According to optB88-vdW//rev-vdW-DF2, scission of AlClI2* into AlI2* and Cl* on γ-TiAl(110) terminated by Al (remark: this method puts whole depositions too far uphill) has a ΔE_r (each adsorbed species calculated separately) of 0.10 eV.

According to RPBE//r2SCAN+rVV10, the reaction HI(g) → I(surface) + 1/2 H2(g) on initially clean Cu(110) after adsorption of 5.6 I atoms per nm² (in-plane supercell area: 0.72 nm2) (remark: r2SCAN+rVV10 missed its lab check) has an average reaction energy from zero to this coverage of -1.29 eV.

According to RPBE//r2SCAN+rVV10, the reaction S (adatom) + Ge (top layer) → S (top layer) + Ge (adatom) (incorporation of an adatom) on clean Si(001)-2×1, with its top layer of Ge (computational cell spanning 2.36 nm^2) (remark: not checked against measurements) has an incorporation energy (negative if favourable) of -0.52 eV.

According to rev-vdW-DF2, an adlayer of CH on Si-terminated C54-TiSi2(111) (1.36 nm² cell) (remark: not checked against measurements; lies above a mixture of thinner and denser layers in rev-vdW-DF2) has an adsorbate formation energy averaged over the layer, 6.6 nm⁻², with chemical potentials set by CH4(g) and H2(g) of 1.25 eV.